Calculated properties

Compound  System  Functional  Remark  ¹⁷O QCC (C_Q) [MHz]
a-InGaZnO4 (cooling rate 3 K/ps)  O atom (bonded to 1 In and 3 Zn at 1.98 to 2.06 Å), non-defective cell, melt-quench realization 2  LAK on r2SCAN geometries  such values missed their lab check; a learned potential made the glass  -2.51